Calculations on zeta-diiron carbide with DFT-r2SCAN yield a formation energy per atom of 0.20 eV per atom. Experiment gives Fe2C (phase not stated) a formation enthalpy of 20.6 kJ/mol (298 K).